First-principles data

| crystal | space group | case | theory | ionization energy [eV] |
|---|---|---|---|---|
| lead tin sulfide (PbSnS2) | Pmmn, No. 59 | (100) surface, film thickness 8.2 Å | vdW-DF-cx | 4.58 |
| In5AsSb4 | I-4, No. 82 | (100) surface, film thickness 15.2 Å | PBEsol | 4.44 |
| sodium lithium chromium oxide (NaLi2CrO4) | I-42m, No. 121 | (100) surface, film thickness 7.5 Å | HSE06 | 6.21 |
| InAlPSb | Cc, No. 9 | (010) surface, film thickness 8.5 Å | r2SCAN | 5.26 |
| Cd3HgS3Se | Cm | (010) surface, 8.4 Å film | HSE06 | 6.48 |
| magnesium mercury telluride (MgHg4Te5) | R3m, No. 160 | (010) surface, film thickness 9.2 Å | r2SCAN | 5.29 |
| barium calcium zinc phosphide (BaCaZnP2) | Cmc21, No. 36 | (100) surface, film thickness 4.2 Å | HSE12s+SOC | 2.87 |
| Al2B3P4As | R3m | (11-20) surface, 6.9 Å film | r2SCAN+D4 | 5.59 |